{"compound": "C", "system": "2D form, -1.6% biaxial strain in its plane", "method": "PBEsol", "energy relative to the unstrained cell [meV/atom]": 19.29, "mean in-plane stress, positive in tension [N/m]": -7.282}
{"compound": "cubic Rb2TeCl6", "space_group": "Fm-3m, no. 225", "method": "GLLB-SC", "calculated smallest direct gap [eV]": 3.908}